Sr₂GdOsO₆ (P2₁/c); r²SCAN; net magnetic moment μ: 0.0 Bohr magnetons per atom
RbBa₂US₅ (Immm); r2SCAN+rVV10; net magnetic moment μ: 0.0 Bohr magnetons per atom
trigonal Mn₂Sb₂O₇; r2SCAN+U; net magnetic moment μ: 0.0 Bohr magnetons per atom
LiHg₂CdF₈ (P1̄); r²SCAN; net magnetic moment μ: 0.1 Bohr magnetons per atom
NbCo₂B₂ (Cmc2₁); r²SCAN; net magnetic moment μ: 0.0 Bohr magnetons per atom
RbCoRhSe₃ (P2₁/m); r²SCAN; net magnetic moment μ: 0.0 Bohr magnetons per atom
Ag2Cu2Cl7 (C2/m); r2SCAN+rVV10; net magnetic moment μ: 0.0 Bohr magnetons per atom
BaMn₄Se₈ (R3̄m); r2SCAN+rVV10; net magnetic moment μ: 1.1 Bohr magnetons per atom
Ba3AgZn (C2/m); r²SCAN; net magnetic moment μ: 0.0 Bohr magnetons per atom
Cs₂Cu₂PaSe₄ (C2/m); r2SCAN+rVV10; net magnetic moment μ: 0.0 Bohr magnetons per atom
SrNiAu₁₁ (C2/m); r²SCAN; net magnetic moment μ: 0.0 Bohr magnetons per atom
Ba₃InPu₂O₉ (P3̄m1); r²SCAN; net magnetic moment μ: 0.5 Bohr magnetons per atom
V₃Ru₃Pt₂ (Pmmm); r²SCAN; net magnetic moment μ: 0.2 Bohr magnetons per atom
UAl₂Si (P4/mmm); r²SCAN; net magnetic moment μ: 0.0 Bohr magnetons per atom
Ce₂SnO₂ (I4/mmm); r²SCAN; net magnetic moment μ: 0.0 Bohr magnetons per atom
K2CuCrSe4 (Fddd); r2SCAN+rVV10; net magnetic moment μ: 0.1 Bohr magnetons per atom
orthorhombic perovskite YCoO₃; r2SCAN+U; net magnetic moment μ: 0.0 Bohr magnetons per atom
Mg2Ti4O9 (P-3c1); r2SCAN+U; net magnetic moment μ: 0.1 Bohr magnetons per atom
TiW₂ (Fmmm); r²SCAN; net magnetic moment μ: 0.0 Bohr magnetons per atom
CsRb₂CrO₄ (I4̄2m); r2SCAN+U; net magnetic moment μ: 0.1 Bohr magnetons per atom
Cs₃LiPa₃Se₈ (R3̄m); r2SCAN+rVV10; net magnetic moment μ: 0.2 Bohr magnetons per atom
Y7Au3 (P63mc); r²SCAN; net magnetic moment μ: 0.2 Bohr magnetons per atom
Bi₆ZrO₁₂ (R3̄); r²SCAN; net magnetic moment μ: 0.1 Bohr magnetons per atom
K₂Mn₃(AsO₄)₃ (C2/c); r2SCAN+U; net magnetic moment μ: 0.5 Bohr magnetons per atom
Ba₂Ni₂US₅ (C2/m); r²SCAN; net magnetic moment μ: 0.0 Bohr magnetons per atom
FrFeF₃ (C2/m); r2SCAN+U; net magnetic moment μ: 0.0 Bohr magnetons per atom
CuMn₅(PO₄)₄ (P2₁); r2SCAN+U; net magnetic moment μ: 0.0 Bohr magnetons per atom
CoNi₅Pt₆ (Cmmm); r²SCAN; net magnetic moment μ: 0.8 Bohr magnetons per atom
MnFe₃Co₄ (Im3̄m); r²SCAN; net magnetic moment μ: 2.4 Bohr magnetons per atom
K₂U₂TiSe₆ (C2/m); r2SCAN+rVV10; net magnetic moment μ: 0.5 Bohr magnetons per atom
BaIrO3 (P63mc); r²SCAN; net magnetic moment μ: 0.0 Bohr magnetons per atom; vs experiment: BaIrO3 (9R, C2/m): saturation moment per atom 0.006 μB (single crystal, weak ferromagnetism, approximate, below Tc)
CsFeAlF₆ (Pnma); r2SCAN+U; net magnetic moment μ: 0.0 Bohr magnetons per atom